Simulation summary

HSE run on m-zirconium(IV) oxide, interstitial Co (Co_i) diffusion, path: the lowest for long-range travel within one plane, charge +3 (remark: a change of spin could lower the barrier; not checked against measurements) finished: E_mig = 2.99 eV
optB86b-vdW on r2SCAN geometries run on tetragonal Ta4N5 (I4/m), interstitial Fe (Fe_i) diffusion (remark: not checked against measurements; a lower path may be missing) finished: migration barrier in all three dimensions = 4.57 eV, transition-state solution energy of Fe, highest saddle, vs. elemental bulk Fe = 6.51 eV
RPBE run on diffusion of C_i along the (110) twin interface in NiSi (MnP type) (remark: not checked against measurements) finished: migration energy barrier in the [001] direction = 1.20 eV, migration energy barrier in the [1-10] direction = 1.20 eV, lowest-direction migration energy relative to bulk = 0.30 eV, migration barrier in the easiest direction minus the bulk's, plus the segregation energy = -0.36 eV
r²SCAN run on diffusion of the pair of substitutional Ta and a vacancy on Al sites along the Σ5 (210)[001] symmetric tilt grain boundary in L12 Al3Sc (remark: not checked against measurements) finished: migration energy barrier in the [001] direction = 1.12 eV, migration energy barrier in the [1-20] direction = 1.76 eV, lowest-direction migration energy relative to bulk = -0.44 eV, migration barrier in the easiest direction minus the bulk's, plus the segregation energy = -1.76 eV
PBEsol on r2SCAN geometries run on hexagonal TaN (tantalum(III) nitride) (P-62m), interstitial Mn (Mn_i) diffusion (remark: not checked against measurements; a lower path may be missing) finished: diffusion barrier along [001] = 1.13 eV, upper bound on the migration barrier for three-dimensional diffusion = 1.63 eV
optB86b-vdW on r2SCAN geometries run on hexagonal Ti2AlN (P63/mmc), interstitial Pt (Pt_i) diffusion (remark: not checked against measurements) finished: activation energy for migration within the (001) plane = 0.27 eV, transition-state solution energy of Pt, highest saddle, vs. elemental bulk Pt = 0.55 eV
RPBE on r2SCAN geometries run on cubic IrAl (Pm-3m), Bi diffusion via vacancies, substitutional on the Ir site, paired with V_Ir (remark: not checked against measurements; an upper bound; activation energies built on it missed their lab check) finished: migration barrier in all three dimensions = 3.62 eV, highest transition-state energy among the impurity hops, referenced to the ground-state impurity–vacancy complex = 1.34 eV
RPBE run on body-centered cubic elemental tantalum, diffusion of the Ti_Ta-V_Ta complex, path: the lowest for long-range travel finished: E_mig = 0.75 eV
optB86b-vdW on r2SCAN geometries run on cubic Ag (metallic silver) (Fm-3m), Rh diffusion via vacancies, substitutional on the Ag site, paired with V_Ag (remark: not checked against measurements) finished: migration barrier in all three dimensions = 1.27 eV, highest transition-state energy among the impurity hops, referenced to the ground-state impurity–vacancy complex = 1.27 eV, E_b(solute–vacancy), with E_b > 0 for attraction = 0.01 eV
PBEsol on r2SCAN geometries run on orthorhombic MoN (molybdenum mononitride) (Pnma), interstitial Ga (Ga_i) diffusion, cell edges ordered b < c < a (remark: not checked against measurements; the perfect host can distort, which makes this less sure) finished: diffusion barrier along [010] = 2.28 eV, activation energy for migration within the (100) plane = 2.34 eV, migration barrier in all three dimensions = 3.77 eV, transition-state solution energy of Ga, highest saddle, vs. elemental bulk Ga = 9.48 eV, true interstitial energy above the ground-state configuration on a host lattice site = 1.42 eV, diffusion barrier between interstitial sites, excluding paths that rest on a host atom's site = 2.35 eV
PBEsol on r2SCAN geometries run on tetragonal Ti2CN (I41/amd), Sn diffusion via vacancies, ordered alloy, substitutional on the Ti site, paired with a Ti vacancy (remark: not checked against measurements; activation energies built on it missed their lab check) finished: migration barrier in all three dimensions = 4.45 eV, highest transition-state energy among the impurity hops, referenced to the ground-state impurity–vacancy complex = 2.37 eV
GGA-PBEsol run on diffusion of the pair of substitutional W and a vacancy on Si sites along the (113) twin boundary in C54 TiSi2, with a the shortest axis and c the longest (remark: not checked against measurements; a lower path may exist) finished: migration energy barrier in the [1-10] direction = 0.89 eV, lowest-direction migration energy relative to bulk = -0.19 eV, migration barrier in the easiest direction minus the bulk's, plus the segregation energy = -2.98 eV
r²SCAN run on diffusion of the pair of substitutional As and a vacancy on Si sites along the coincidence interface of tetragonal MoSi2(110) with Ti-terminated TiN(111), 4:9 lattice match, 0.1° rotation, strains of 0.9% and 0.6% in TiN (remark: this method missed its lab check; an idealized interface) finished: migration energy barrier in the [-111] direction = 2.51 eV, migration energy barrier for the in-plane direction perpendicular to [-111] = 2.51 eV, lowest-direction migration energy relative to bulk = 1.60 eV, migration barrier in the easiest direction minus the bulk's, plus the segregation energy = 0.30 eV
RPBE on r2SCAN geometries run on hexagonal TaB2 (tantalum diboride) (P6/mmm), interstitial Be (Be_i) diffusion (remark: not checked against measurements) finished: migration barrier in all three dimensions = 2.18 eV, transition-state solution energy of Be, highest saddle, vs. elemental bulk Be = 6.71 eV, true interstitial energy above the ground-state configuration on a host lattice site = 1.57 eV, diffusion barrier between interstitial sites, excluding paths that rest on a host atom's site = 0.62 eV
r²SCAN run on hexagonal Ti5Si3 (pentatitanium trisilicide) (P63/mcm), In diffusion via vacancies, substitutional on the Ti site, paired with V_Ti (remark: not checked against measurements; an upper bound; activation energies built on it missed their lab check) finished: diffusion barrier along [001] = 2.76 eV, upper bound on the migration barrier for three-dimensional diffusion = 3.75 eV, highest transition-state energy among the impurity hops, referenced to the ground-state impurity–vacancy complex = 1.03 eV
PBEsol on r2SCAN geometries run on hexagonal MoC (molybdenum monocarbide) (P-6m2), interstitial Na (Na_i) diffusion (remark: not checked against measurements) finished: activation energy for migration within the (001) plane = 0.70 eV, migration barrier in all three dimensions = 1.47 eV, transition-state solution energy of Na, highest saddle, vs. elemental bulk Na = 11.37 eV
r²SCAN run on AuAl2 (Fm-3m), Os migration by the vacancy mechanism, on Al's site, paired with a vacancy of Al (remark: not checked against measurements; activation energies built on it missed their lab check) finished: migration barrier in all three dimensions = 2.79 eV, highest transition-state energy among the impurity hops, referenced to the ground-state impurity–vacancy complex = 2.79 eV
r²SCAN run on c-boron nitride, interstitial Br (Br_i) diffusion, path: the lowest for long-range travel, charge -1 (remark: not checked against measurements) finished: E_mig = 4.23 eV
RPBE on r2SCAN geometries run on orthorhombic ZrSi2 (zirconium disilicide) (Cmcm), interstitial Nb (Nb_i) diffusion, c < a < b setting (remark: not checked against measurements) finished: diffusion barrier along [100] = 1.84 eV, activation energy for migration within the (010) plane = 1.93 eV, upper bound on the migration barrier for three-dimensional diffusion = 4.16 eV, transition-state solution energy of Nb, highest saddle, vs. elemental bulk Nb = 4.25 eV
r²SCAN run on Zr (P63/mmc), Ir migration by the interstitial mechanism (remark: not checked against measurements; a lower path may be missing; activation energies built on it missed their lab check) finished: migration barrier in all three dimensions = 0.25 eV
RPBE on r2SCAN geometries run on tetragonal Ta4N3 (I4/mmm), interstitial vanadium diffusion, vacancy-ordered B1 superstructure (remark: not checked against measurements) finished: migration barrier in all three dimensions = 2.43 eV, transition-state solution energy of V, highest saddle, vs. elemental bulk V = 8.42 eV
GGA-PBEsol run on diffusion of the interstitial Al along the Σ5 (310)[001] symmetric tilt grain boundary in rock-salt TiN (remark: not checked against measurements) finished: migration energy barrier in the [001] direction = 3.53 eV, migration energy barrier in the [1-30] direction = 3.68 eV, lowest-direction migration energy relative to bulk = 1.64 eV, migration barrier in the easiest direction minus the bulk's, plus the segregation energy = -5.06 eV
HSE run on cubic Y2O3 (Ia-3), Pt migration by the interstitial mechanism, path: the lowest for long-range travel, charge +2 (remark: not checked against measurements) finished: E_mig = 1.53 eV
r2SCAN+rVV10 run on diffusion of the interstitial H in bulk CoSi2 (remark: the same calculation in r2SCAN missed its lab check) finished: E_mig = 0.22 eV